Calculations on TaRuSi [Ima2] with rev-vdW-DF2 yield a density of states within about 0.4 eV of the Fermi level of 0.687 states/eV per atom.

With GGA-PBE, we obtain for tetragonal Ni3Co2Si10 [I4/mmm, tetragonal] (-4.5% (001) biaxial strain, out-of-plane dimension fixed) a density of states within about 0.4 eV of the Fermi level of 0.160 states/eV per atom.